First-principles data

- trigonal CaCdSnCl$_{6}$ (P-31c): r²SCAN+rVV10 zz component of the Sn electric-field-gradient tensor in its principal axis system 0.49 ×10²¹ V/m², asymmetry parameter η of the Sn EFG tensor 0.00, zz component of the Cl electric-field-gradient tensor in its principal axis system 8.34 ×10²¹ V/m², asymmetry parameter η of the Cl EFG tensor 0.87, Cl quadrupolar coupling magnitude 16.5 MHz, highest ν$_{NQR}$(Cl) 9.21 MHz
- monoclinic KBiP2S7 (P21/c, no. 14): r²SCAN+rVV10 zz component of the K electric-field-gradient tensor in its principal axis system 0.52 ×10²¹ V/m², asymmetry parameter η of the K EFG tensor 0.24, K quadrupolar coupling magnitude 0.757 MHz, highest ν$_{NQR}$(K) 0.382 MHz, zz component of the Bi electric-field-gradient tensor in its principal axis system -10.4 ×10²¹ V/m², asymmetry parameter η of the Bi EFG tensor 0.63
- orthorhombic Ti$_{2}$Mo$_{3}$Si$_{3}$ (Ibam): r²SCAN zz component of the Ti electric-field-gradient tensor in its principal axis system -0.59 ×10²¹ V/m², asymmetry parameter η of the Ti EFG tensor 0.39, Ti quadrupolar coupling magnitude 3.55 MHz, highest ν$_{NQR}$(Ti) 0.749 MHz
- FrTl3Cl8 (P-3m1): r²SCAN+rVV10 zz component of the Fr electric-field-gradient tensor in its principal axis system -21.0 ×10²¹ V/m², asymmetry parameter η of the Fr EFG tensor 0.00
- rhombohedral PbInCl$_{3}$ (R-3): r²SCAN+rVV10 zz component of the Cl electric-field-gradient tensor in its principal axis system 4.42 ×10²¹ V/m², asymmetry parameter η of the Cl EFG tensor 0.81, Cl quadrupolar coupling magnitude 8.74 MHz, highest ν$_{NQR}$(Cl) 4.83 MHz
- LiFeSiO4 (Pc): r²SCAN+U zz component of the Li electric-field-gradient tensor in its principal axis system -0.138 ×10²¹ V/m², asymmetry parameter η of the Li EFG tensor 0.51, Li quadrupolar coupling magnitude 0.134 MHz, highest ν$_{NQR}$(Li) 0.070 MHz, zz component of the Fe electric-field-gradient tensor in its principal axis system 4.42 ×10²¹ V/m², asymmetry parameter η of the Fe EFG tensor 0.95
- orthorhombic SrGdCuTe$_{2}$S (Cmcm): r²SCAN+rVV10 zz component of the Sr electric-field-gradient tensor in its principal axis system -0.65 ×10²¹ V/m², asymmetry parameter η of the Sr EFG tensor 0.93, Sr quadrupolar coupling magnitude 4.81 MHz, highest ν$_{NQR}$(Sr) 0.743 MHz, zz component of the Gd electric-field-gradient tensor in its principal axis system -3.71 ×10²¹ V/m², asymmetry parameter η of the Gd EFG tensor 0.43
- orthorhombic CuInHfSe$_{4}$ (Imma): r²SCAN zz component of the Cu electric-field-gradient tensor in its principal axis system -1.45 ×10²¹ V/m², asymmetry parameter η of the Cu EFG tensor 0.79, Cu quadrupolar coupling magnitude 7.70 MHz, highest ν$_{NQR}$(Cu) 4.23 MHz, zz component of the In electric-field-gradient tensor in its principal axis system 8.31 ×10²¹ V/m², asymmetry parameter η of the In EFG tensor 0.09